First-principles data

Crystal & Space group & Theory & Formation energy [eV/atom] \\
\hline
monoclinic Al5 Zn1 & No. 8 & r2SCAN & 0.06 \\
tetragonal Ag2 Al1 Au1 & No. 129 & r2SCAN & -0.17 \\
tetragonal Fe2 Pd1 Zr5 & No. 140 & r2SCAN & -0.15 \\
Tl4Nd3DyS8 & R-3m & r2SCAN+rVV10 & -1.69 \\
tetragonal Ga3 La1 Zn1 & No. 119 & r2SCAN & -0.59 \\
orthorhombic Br2 S2 Tb1 Tm1 & No. 25 & r2SCAN+rVV10 & -2.30 \\
cubic Cl6 Li1 Lu1 Rb2 & No. 225 & r2SCAN+rVV10 & -2.47 \\
monoclinic Ca1 Ce2 Cs3 S6 & No. 12 & r2SCAN+rVV10 & -2.05 \\
monoclinic Ag1 Ba12 Rh5 & No. 12 & r2SCAN+rVV10 & -0.16 \\
cubic Cl6 Lu1 Na1 Rb2 & No. 225 & r2SCAN+rVV10 & -2.46 \\
tetragonal Au6 Cr1 Mg1 & No. 123 & r2SCAN & -0.22 \\
hexagonal Mo1 Ni3 Pd3 & No. 176 & r2SCAN & 0.00 \\
monoclinic Np1 Pb1 Pd1 Se3 & No. 11 & r2SCAN+rVV10 & -1.02 \\
K2LiEuI6 & Fm-3m & r2SCAN+rVV10 & -1.43 \\
monoclinic C$_{11}$H$_{15}$BINO$_4$ & No. 4 & r2SCAN+rVV10 & -0.41 \\
hexagonal Nb3 Sb1 Te3 & No. 176 & r2SCAN+rVV10 & -0.50 \\
rhombohedral As3 La8 N1 Se4 & No. 166 & r2SCAN+rVV10 & -2.01 \\
hexagonal La1 Ni2 Zn3 & No. 191 & r2SCAN & -0.35 \\
triclinic Br1 Mo1 O4 Tm1 & No. 2 & r2SCAN & -2.66 \\
Tb2O2Te & I4/mmm & r2SCAN & -3.29 \\
NaCl-type strontium monotelluride & - & r2SCAN+rVV10 & -2.04 \\
orthorhombic Au1 Co2 Y6 & No. 71 & r2SCAN & -0.25 \\
orthorhombic Cm$_3$AsS$_2$ & No. 71 & r2SCAN & -1.99 \\
monoclinic Bi1 Sb5 Sc6 & No. 12 & r2SCAN+rVV10 & -1.08 \\
orthorhombic Ca2 Ge3 Pt4 & No. 64 & r2SCAN & -0.83 \\
cubic N1 O1 Sc6 Sn2 & No. 225 & r2SCAN & -1.46 \\
orthorhombic B2 V1 W1 & No. 38 & r2SCAN & -0.70 \\
tetragonal Br4 K10 O3 & No. 139 & r2SCAN+rVV10 & -1.58 \\
monoclinic Ir2 Rh4 W1 & No. 12 & r2SCAN & -0.17 \\
monoclinic Al1 Ga1 In2 Te4 & No. 5 & r2SCAN+rVV10 & -0.32 \\
monoclinic La3 Rh2 Sn4 & No. 12 & r2SCAN & -0.86 \\
orthorhombic Ga5 Pd3 Sr2 & No. 72 & r2SCAN & -0.70 \\